Computed values

DFT-HSE06 run on orthorhombic CaZr2O5 (Cmcm) finished: calculated lowest direct bandgap = 6.02 eV, calculated density = 4.28 g/cm3, formation energy with respect to competing phases = 18 meV per atom
the study of a defect (r2SCAN, against HSE06's band edges) run on orthorhombic Cu2ZnSiTe4 (Pna2_1), point defect H_i finished: defect formation energy at mid-gap under the most favorable growth conditions = 1.42 eV
r2SCAN+rVV10 run on hexagonal AuHg2 (10-10) (P6_3/mmc) (remark: perhaps lowered by a distortion) finished: surface energy σ = 0.53 J/m2
HSE06+D3 run on orthorhombic Ba2AsF (Pnma) finished: magnetization M = 0.00 Bohr magnetons per atom
HSE06+D3 run on trigonal InNHF (P-3m1) finished: calculated lowest direct bandgap = 2.83 eV, calculated band-gap energy (incl. SOC) = 2.82 eV, calculated density = 5.34 g/cm3, formation energy with respect to competing phases = 101 meV per atom
DFT-PBEsol run on ZrNiAl-type ScRuSi finished: shear modulus = 104 GPa, Young's modulus E = 260 GPa
r2SCAN, against HSE06's band edges run on tetragonal Cu2AlBTe4 (I-4), point defect H_i finished: donor level below the CBM = 1.69 eV, defect acceptor level above the valence band edge = 0.38 eV, ionisation energy of the defect's deepest level with respect to the closer band edge = 0.38 eV
DFT-r2SCAN run on tetragonal HfZnGa2 (P4_2/mmc) finished: enthalpy of formation = -0.42 eV atom⁻¹
DFT-r2SCAN run on CdI2-type titanium ditelluride (0001), slab: large finished: H adsorption energy (r2SCAN) = 0.83 eV, r²SCAN adsorption energy of OOH = 5.00 eV, ΔE(H*) − ΔE(OOH*) computed with r2SCAN = -4.17 eV
DFT-r2SCAN run on Ca5YGe3 (Pnma) finished: enthalpy of formation = -0.69 eV atom⁻¹
DFT-r2SCAN run on Ca3MgSnTe5 (R-3m) finished: shear modulus = 26 GPa, Young's modulus E = 64 GPa
r2SCAN+rVV10 run on hexagonal Li3RuIr6 (P-6m2) finished: calculated band gap = 0.00 eV